DFT results

polar orthorhombic (Pca21) ZrO2 with Ge on 6.25% of the cation sites ((111) film at -2% biaxial strain, one quasi-random Zr30Ge2O64 cell, single domain, axis 1 the long one and 3 along the polarization as counted from fluorite) was studied in DFT-LDA (remark: not checked against measurements), where its out-of-plane d<sub>33</sub>,f of a substrate-clamped film equals -7.94 pm/V.
Within HSE, wurtzite AlN with substitutional Hf (8.33% of cations) and substitutional C (8.33% of anions) (zero stress, single Al<sub>44</sub>Hf<sub>4</sub>C<sub>4</sub>N<sub>44</sub> SQS, monodomain state) (remark: not checked against measurements) is found to have an e33 of 2.14 C/m2, an e31 of -0.69 C/m2, an e15 of -0.24 C/m2 and an e31,f of -1.39 C/m2.
Within r²SCAN, an O atom (bonded to 3 In at 2.14 to 2.27 Å) in In<sub>2</sub>O<sub>3</sub> in the amorphous state (non-defective cell, melt-quench realization 2) (remark: such values missed their lab check; a learned potential made the glass; the sign means little, as η is near 1) is found to have a nuclear quadrupole coupling constant C_Q of ¹⁷O of -3.80 MHz and an EFG asymmetry parameter η of 0.90.
Within DLPNO-CCSD(T)/CBS//B3LYP-D4 plus ωB97M-V/SMD solvation, water attack on SiCl<sub>3</sub>-Cl with Si–Cl bond rupture in aqueous media (3 additional explicit water molecules, pure water, associative mechanism) (remark: this method missed its lab check) is found to have an overall free-energy barrier ΔG‡ (25 °C, largest climb from the reactants or any earlier minimum) of 51.3 kJ/mol and a log10 of the pseudo-first-order Eyring rate constant per bond in s⁻¹ at 25 °C in pure water of 3.8.
the gas-phase ion-pair formation e⁻ + GeMe3(OAc) → GeMe3⁺ + OAc⁻ + e⁻ was studied in ωB97M-V//ωB97X-D3(BJ) (remark: not checked against measurements), where its minimum energy thermochemically required for the reaction at 0 K equals 7.51 eV.
Within r²SCAN, an O atom (bonded to 1 In, 1 Ga and 1 Zn; 2.82 Å from the defect) at an O vacancy (charge 0; the missing O was bonded to 2 In and 1 Ga; nearest metals In at 1.7 Å, Ga at 1.7 Å, In at 1.8 Å, Zn at 3.4 Å and In at 3.8 Å) in underdense amorphous InGaZnO<sub>4</sub> of density 4.75 g/cm³ (remark: such values missed their lab check; a learned potential made the glass) is found to have a nuclear quadrupole coupling constant C_Q of ¹⁷O of 5.17 MHz and an EFG asymmetry parameter η of 0.57.
Within r2SCAN+rVV10, an isolated Ta atom adsorbed on the clean α-Al<sub>2</sub>O<sub>3</sub>(0001) surface (no chemical reaction with the support) (remark: this method missed its lab check) is found to have a single-atom adsorption strength relative to the gas-phase atom (higher = more strongly bound) of 3.80 eV.
Within r²SCAN, a free-standing 0.45 nm thick (112) film of NbAs in I41md (4 atomic layers, unlike faces with the top one Nb-terminated, 300 K, current along [1-10]) (remark: not checked against measurements) is found to have a ballistic conductance per unit width at E − E<sub>F</sub> = -0.2 eV of 2.35 G₀/nm, a ballistic conductance per unit width at E − E<sub>F</sub> = -0.1 eV of 0.514 G₀/nm, a ballistic conductance per unit width at E − E<sub>F</sub> = +0.1 eV of 0.316 G₀/nm and a ballistic conductance per unit width at E − E<sub>F</sub> = +0.2 eV of 1.30 G₀/nm.
atomic F adsorbed on clean Pt(111) (adsorbate density 0.94 nm^-2) was studied in RPA@PBEsol//r2SCAN+rVV10 (remark: not checked against measurements), where its ΔE<sub>ads</sub> (negative means binding) equals -2.25 eV.
The reaction H* + H* → H2(g) (recombinative desorption) at two neighbouring top atoms (N-H and N-H) on H-covered GaN(000-1) (H on three top atoms in four, 1.05 nm² cell) was studied in r2SCAN+rVV10, where its ZPE(separated products) − ZPE(initial state) equals -0.38 eV.
The band of the symmetric Si-H stretch of SiH3 bonded to Si (one mode per cell) at the reacting site after the step Si2H6(g) → Si2H5* + H* (at the two atoms of one dimer (bare Si and bare Si)) on otherwise H-covered Si(001)-2×1 (2.4 nm² cell) was studied in r2SCAN+rVV10 (remark: not checked against measurements; this method's intensities are noisy on Si and Ge, and weak ones by twofold or more; the product may have lower forms), where its infrared intensity I<sub>⊥</sub> (per cell, field perpendicular to the surface plane) equals 0.5 km/mol.
Si<sub>0.5</sub>Ge<sub>0.5</sub>(100)-(2×1), with one H on each dimer atom, after replacing 1.6 H per nm² by I (surface area of 1.23 nm² per cell) was studied in RPBE//r2SCAN+rVV10 (remark: one random arrangement of the alloy; r2SCAN+rVV10 missed its lab check on level shifts), where its ΔV<sub>vac</sub> relative to the unmodified surface, referenced to the bulk-like potential in the slab interior equals 0.50 eV.
a-HfO<sub>2</sub>/a-Al<sub>2</sub>O<sub>3</sub> interface with a nearby oxygen vacancy (0.1 Å into the amorphous Al2O3 from interface 1, total charge 0, reaction: the O vacancy + H2 → 2 H on its cations) was studied in RPBE (remark: one path at one site in one model; more than one step, with one saddle converged; a lower spin state wasn't relaxed; not checked against measurements), where its E<sub>TS</sub> − E(site⁰) − E(H<sub>2</sub>, gas) equals 1.07 eV.
Within r²SCAN, the (22-45) twin boundary in WC-type TaN (remark: not checked against measurements; a lower structure may exist; the cut leaves faces that lie above the crystal's plain ones) is found to have a W<sub>sep</sub> (work of separation) of 3.68 J/m2.
Within r2SCAN + defect scattering theory, O<sub>i</sub> in AlRh in Pm-3m (remark: not checked against measurements) is found to have a residual resistivity per atomic percent in the dilute limit of 12.8 μΩ cm per at.%.
A nearest-neighbor v<sub>O</sub>–v<sub>O</sub> pair in ferroelectric orthorhombic HfO<sub>2</sub> (charge +1, spin 1/2, on the O site with 3 Hf at a mean 2.10 Å and the O site with 4 Hf at a mean 2.18 Å, about C1 symmetry, nucleus: O with 4 Hf at 2.12 to 2.29 Å, 2.12 Å from the atom with the most spin) was studied in r2SCAN on HSE06 geometries (remark: the electron may be partly the host's own), where its nuclear quadrupole coupling constant of ¹⁷O equals -1.19 MHz and its net unpaired spin inside the atomic Voronoi polyhedron equals 0.012 electrons.